First-principles data

1. tetragonal PbClF (001) covered by bcc Ta (110): r²SCAN+rVV10 (remark: this method failed a lab check: work of separation) ideal work of separation (W_sep) 1.04 J m-2
2. S-doped type-A CoSi2/Si(111) interface (S on Si site), sheet concentration of 0.65×10¹⁴ atoms/cm²: r2SCAN (remark: a nearly equal site gives another shift; an idealized interface; this method failed its lab check) electron Schottky barrier height shift, doped minus undoped 0.02 eV